Simulation summary

LiBe2InTe4 (space group Pc) was studied in HSE06 hybrid DFT, where its total magnetic moment per atom equals 0.00 μB per atom.